formula, symmetry, system, method, remark, formation energy [eV/atom], experimental value
MgMo₅Te₈, F4̄3m, -, vdW-DF3-opt1, -, 0.2, -
ruthenium monosilicide, P4/nmm, -, RPA@r2SCAN, -, -0.4, "RuSi (phase not stated): formation enthalpy -15.9 kcal/mol, or -0.345 eV/atom (298 K)"
Heusler Ni₂CuSn, -, -, revTPSS, doubtful: it includes the strain energy of another functional's geometry, -0.2, -
Y₄Pd₃Pt, P4/mmm, -, OFR2, doubtful: it includes the strain energy of another functional's geometry, -1.0, -
VSnO4, Pmc21, -, r2SCAN+rVV10, -, -2.2, -
MnNiCl₆, P3̄1m, -, r2SCAN+rVV10, -, -1.1, -
Sc₂GeSe₄, Fd3̄m, -, DFT (PBEsol), -, -1.2, -
ordered Rb₀.₅K₀.₅BaP, P4̄m2, -, hybrid DFT (HSE06), -, -0.7, -
PdSnSe₄, C2/m, P1̄ starting geometry, rVV10, -, -0.3, -
MnIr₂, C2/m, -, DFT (r2SCAN), not the ground state; doubtful, 0.0, -
Mo3NbC2N2, R-3m, -, PET-MAD-S 1.6 (machine-learned potential), -, -0.2, -
ordered In₀.₂₅Al₀.₇₅P₀.₅As₀.₅, R3m, -, vdW-DF2, -, -0.6, -
ordered Ga₀.₄Al₀.₆As₀.₂Sb₀.₈, Cm, -, PET-OMat-S (machine-learned potential), -, -0.2, -
ordered Cs₂AuP₀.₅As₀.₅, Amm2, -, TM, -, -0.5, -
InAsO4, C2221, -, DFT (PBEsol), doubtful: it relaxed to a cell whose proportions differ from the given one's by over 8%, -1.4, InAsO4 (phase not stated): formation enthalpy -233.8 kcal/mol (298 K)
LiNbIrTl, F4̄3m, -, hybrid DFT (HSE06), -, -0.3, -
CsZn₂I₅, C2, -, hybrid DFT (HSE06), -, -1.1, -
Au4CuAg4, I-42m, -, MACE-MPA-0 (machine-learned potential), -, 0.1, -
Zr₆SiP₂, P6̄2m, -, r2SCAN+SOC, -, -1.0, -
W₂MoAl₇Co, Cm, -, r2SCAN+rVV10, -, -0.1, -
ScMnRh₂, P4/mmm, -, DFT (PBEsol), -, -0.6, -
Sr2Pd3MgBi4, P-4m2, -, hybrid DFT (HSE06), doubtful: it includes the strain energy of another functional's geometry, -0.7, -
BeCuGaSe₃, Cm, "Cm ordered phase, 57% dissimilar pairs", hybrid DFT (HSE06), -, -0.7, -
TiFe₃Al₂, P4/mmm, -, DFT (PBEsol), -, -0.4, -
TiTaNiGe₅, P4/mmm, -, SevenNet-0 (machine-learned potential), -, -0.1, -
Ga₃Al₂SbN₃As₃, P31m, -, DFT (PBEsol), -, 0.0, -
Ba₂PdAu₃Ga₄, P4̄m2, -, r2SCAN+SOC, -, -0.7, -
C₁₈H₁₀Cl₂N₂O₄, P2₁/c, -, r2SCAN+rVV10, doubtful: it includes the strain energy of another functional's geometry, -0.2, -
ZrAgGe, I4/mmm, -, SCAN, doubtful: it includes the strain energy of another functional's geometry, -0.6, -
UAu₂Ge₂, I4/mmm, -, SevenNet-0 (machine-learned potential), not the ground state, -0.1, -
B2 uranium antimonide, -, -, PET-OMat-S (machine-learned potential), -, -0.2, "USb (Fm-3m): formation enthalpy -138.5 kJ/mol (298.15 K, direct reaction calorimetry)"
Al5GaPAs2Sb3, Cm, -, SG4, -, -0.2, -